First-principles data

O-deficient site (V_O) with added S close to the a-Al₂O₃/a-InGaZnO₄ interface (5.1 angstroms inside the Al₂O₃ (amorphous) from interface 1) was studied in hybrid DFT (HSE06) (remark: one site in one model; the passivant doesn't stay bonded at the defect; the defect moves or rebonds away from this site; includes a wider rearrangement of the stack; an unsure charge correction; this method missed its lab check), where its (+6/+4) charge transition level above the a-InGaZnO₄ VBM equals 1.24 eV.
N on O's site with added H near the interface of amorphous SiO2 on amorphous InGaZnO4 (1.3 Å into the amorphous InGaZnO4 from interface 1) was studied in TASK (remark: one site in one model; the glass itself may hold the carrier; the passivant doesn't stay bonded at the defect; includes a wider rearrangement of the stack; an unsure charge correction; the same calculation in HSE06 missed its lab check), where its (+6/0) charge transition level above the a-InGaZnO₄ VBM equals 0.97 eV.
Within hybrid DFT (HSE06), Mg_Ga with added H near the a-HfO₂/a-InGaZnO₄ interface (3.1 angstroms inside the InGaZnO₄ (amorphous) from interface 1) (remark: one site in one model; involves a charge at which the stack's own anions bond to each other; its depth differs with its charge; this method missed its lab check) is found to have a (+2/0) charge transition level above the a-InGaZnO₄ VBM of 1.46 eV.